We ran hybrid DFT (HSE06) on orthorhombic KCuS in Cmcm and found that its calculated band gap is 1.6 eV.

When TiPt6Pd in P4/mmm (at 5 GPa) is calculated with DFT (r2SCAN), the lattice constant a is 5.521 Å, the lattice constant c is 3.886 Å, the density is 18.57 g/cm³, the mean distance to the nearest neighbour is 2.732 Å, the shortest distance from Pt to its first shell of neighbours is 2.714 Å and the longest distance from Pt to its first shell of neighbours is 2.806 Å.

We ran DFT-PBEsol on orthorhombic TaMo2 in Cmme and found that its formation energy is 0.0 eV/atom.

When orthorhombic Sr3ZnCuO5 in Imm2 is calculated with hybrid DFT (HSE06), the volume is 14 Å³/atom.

We ran hybrid DFT (HSE06) on NaCd2GaSeS3 in Cm and found that its calculated band gap is 2.6 eV.

We ran rVV10 on rhombohedral ordered In0.75Ga0.25Se in R3m (+0.8% strain applied along the [11-20] axis) and found that its volume is 29 Å³/atom.

When hexagonal LuInS2 in P63/mmc is calculated with mBEEF, the electron effective mass is 0.39 m_e.

When monoclinic Ti3MoAl4 in C2/m is calculated with DFT-PBEsol, the formation energy is -0.4 eV/atom.

When orthorhombic TiVW2 in Cmmm is calculated with MACE-MPA-0 (machine-learned potential), the volume is 15 Å³/atom.

When orthorhombic SnGe2Pb2 in Imm2 is calculated with DFT (LDA), the volume is 30 Å³/atom.

When orthorhombic BaLaAgS3 in Cmcm is calculated with MACE-MPA-0 (machine-learned potential) (remark: without LO-TO splitting), the highest zone-center phonon is 253 cm-1.

When monoclinic ScInSb2Se2Te4 in Pm is calculated with r2SCAN+D3(BJ), the formation energy is -0.6 eV/atom.